BiSb3Te6 (R-3m): theory against experiment

### Lattice thermal conductivity at 300 K
| source | value | notes |
|---|---|---|
| Boltzmann equation in r2SCAN+rVV10 | 1.29 W/(m K) | calculated |
| lab | 1.4 W/(m K) | thermal conductivity, single crystal, 3.5e+19 carriers per cm³, in the basal plane, 300 K, p-type |